| compound | case | theory | remark | result |
|---|---|---|---|---|
| Si-terminated CoSi₂(111) surface with one Si atom at 1.5 Å depth replaced by P | - | rev-vdW-DF2 | - | P height above the topmost atoms of the clean surface -1.46 Å; distance of P from the ideal lattice position 0.00 Å; d_min(P–Co) 2.25 Å; d_min(P–Si) 2.66 Å; QTAIM charge of P -0.31 e; maximum displacement of the host atoms 0.07 Å |
| Al/Ni-terminated NiAl(110) with one Ni atom 4.2 Å below the surface replaced by P | - | rev-vdW-DF2 | - | P height above the topmost atoms of the clean surface -4.00 Å; distance of P from the ideal lattice position 0.16 Å; d_min(P–Al) 2.54 Å; d_min(P–Ni) 2.72 Å; QTAIM charge of P -1.75 e; maximum displacement of the host atoms 0.19 Å |
| single phosphorus solute atom on a substitutional site 4.5 Å below the (111) surface of palladium | - | rev-vdW-DF2 | - | P height above the topmost atoms of the clean surface -4.12 Å; distance of P from the ideal lattice position 0.59 Å; d_min(P–Pd) 2.35 Å; QTAIM charge of P 0.23 e; maximum displacement of the host atoms 0.20 Å |
| surface-bound atomic phosphorus on copper (110) | phosphorus coverage of 1.8 nm⁻², most stable position | rev-vdW-DF2 | - | P height above the topmost atoms of the clean surface 1.01 Å; d_min(P–Cu) 2.34 Å; QTAIM charge of P -0.40 e |
| Si-terminated IrSi(011) surface with one Si atom at 1.5 Å depth replaced by P | cell edges b₀ < a₀ < c₀ | rev-vdW-DF2 | - | P height above the topmost atoms of the clean surface -1.44 Å; distance of P from the ideal lattice position 0.15 Å; d_min(P–Ir) 2.39 Å; d_min(P–Si) 2.60 Å; QTAIM charge of P 0.09 e; maximum displacement of the host atoms 0.15 Å |
| the transition state for diffusion of P into the Al-terminated γ-TiAl(110) surface | indices of the four-atom cell, 1.5 P atoms/nm², between its most stable site up to 2.15 Å deep and that 2.15 to 5 Å deep | rev-vdW-DF2 | a whole plane shifted sideways, so it may depend on the slab's size | P height above the topmost atoms of the clean surface -4.73 Å; d_min(P–Al) 2.12 Å; d_min(P–Ti) 2.20 Å; QTAIM charge of P -2.14 e |
| one P atom filling a single Al vacancy 4.9 Å beneath the Al/Sc-terminated (111) facet of Al₃Sc | - | rev-vdW-DF2 | - | P height above the topmost atoms of the clean surface -4.97 Å; distance of P from the ideal lattice position 0.06 Å; d_min(P–Sc) 2.70 Å; d_min(P–Al) 2.92 Å; QTAIM charge of P -1.52 e; maximum displacement of the host atoms 0.23 Å |
| P-doped W(110) (one substitutional P in the topmost layer) | - | rev-vdW-DF2 | - | P height above the topmost atoms of the clean surface 0.03 Å; distance of P from the ideal lattice position 0.03 Å; d_min(P–W) 2.70 Å; QTAIM charge of P -0.83 e; maximum displacement of the host atoms 0.05 Å |
| substitutional phosphorus impurity on a host site 0.7 Å below the stepped (321) face of molybdenum | - | rev-vdW-DF2 | - | P height above the topmost atoms of the clean surface -0.77 Å; distance of P from the ideal lattice position 0.15 Å; d_min(P–Mo) 2.55 Å; QTAIM charge of P -0.86 e; maximum displacement of the host atoms 0.14 Å |
| P in place of one Sc atom 4.8 Å below the Sc-terminated ScSi(010) surface | axes c < a < b, P relaxes off the site | rev-vdW-DF2 | - | P height above the topmost atoms of the clean surface -3.82 Å; distance of P from the ideal lattice position 1.00 Å; d_min(P–Si) 2.19 Å; QTAIM charge of P -1.25 e; maximum displacement of the host atoms 0.45 Å |
| P substituting for one Ti atom 1.0 Å beneath the Si-terminated (021) surface of C49-TiSi₂ | axes a < c < b, P relaxes off the site | rev-vdW-DF2 | the real surface would probably be partly covered by its own adatoms; metastable, as the impurity lies lower away from the site | P height above the topmost atoms of the clean surface 0.77 Å; distance of P from the ideal lattice position 1.84 Å; d_min(P–Si) 2.34 Å; QTAIM charge of P -0.87 e; maximum displacement of the host atoms 0.43 Å |
| substitutional phosphorus impurity on a host site 4.5 Å below the stepped (211) face of rhodium | - | rev-vdW-DF2 | - | P height above the topmost atoms of the clean surface -4.65 Å; distance of P from the ideal lattice position 0.11 Å; d_min(P–Rh) 2.56 Å; QTAIM charge of P -0.02 e; maximum displacement of the host atoms 0.07 Å |
| P filling a single Rh vacancy 0.5 Å beneath the MnP-type RhSi(011) surface with Si termination | off-site relaxation of P, indices for a cell with b < a < c | rev-vdW-DF2 | - | P height above the topmost atoms of the clean surface 0.57 Å; distance of P from the ideal lattice position 1.41 Å; d_min(P–Si) 2.30 Å; d_min(P–Rh) 2.36 Å; QTAIM charge of P -0.79 e; maximum displacement of the host atoms 1.08 Å |
| P in place of one Si atom 0.6 Å below the Si-terminated hexagonal MoSi2(10-11) surface | - | rev-vdW-DF2 | - | P height above the topmost atoms of the clean surface -0.58 Å; distance of P from the ideal lattice position 0.03 Å; d_min(P–Si) 2.50 Å; d_min(P–Mo) 2.51 Å; QTAIM charge of P -0.63 e; maximum displacement of the host atoms 0.05 Å |
| P in place of one Ni atom 0.1 Å below the Ni/Si-terminated NiSi(010) surface | axes b < a < c, P relaxes off the site | rev-vdW-DF2 | metastable, as a structure with a displaced host atom lies lower | P height above the topmost atoms of the clean surface 0.75 Å; distance of P from the ideal lattice position 1.77 Å; d_min(P–Si) 2.22 Å; d_min(P–Ni) 2.46 Å; QTAIM charge of P -0.93 e; maximum displacement of the host atoms 0.28 Å |
| subsurface interstitial P under the Ni-terminated δ-Ni2Si(100) surface | axes b < a < c, 1.9 P atoms/nm², most stable site up to 2.15 Å deep | rev-vdW-DF2 | a host atom moved far off its site | P height above the topmost atoms of the clean surface -1.51 Å; d_min(P–Ni) 2.23 Å; d_min(P–Si) 2.37 Å; QTAIM charge of P -0.34 e |